At the r2SCAN meta-GGA level, Ti$_{6}$Sn$_{2}$Si (P-62m, no. 189) shows a field gradient Vzz (Sn) of 14.5 ×10²¹ V/m², a field gradient's asymmetry (Sn) of 0.00, a field gradient Vzz (Si) of -1.76 ×10²¹ V/m² and a field gradient's asymmetry (Si) of 0.00.
At the r²SCAN+rVV10 level, C$_{17}$H$_{15}$BrO$_{2}$S (P-1, no. 2) shows an energy of formation of -0.1 eV per atom.
At the r2SCAN meta-GGA level, Ta$_{3}$Mo$_{8}$ (C2/m, no. 12) shows an elastic constant (C44) of 125 GPa, an elastic constant (C55) of 135 GPa, an elastic constant (C66) of 121 GPa, an elastic constant (C15) of 19.5 GPa, an elastic constant (C25) of -29.4 GPa and an elastic constant (C35) of 12.7 GPa.
According to r²SCAN+U, AgCrO$_{2}$F$_{2}$ (P2$_{1}$/m, no. 11) has a bulk modulus of 75 GPa.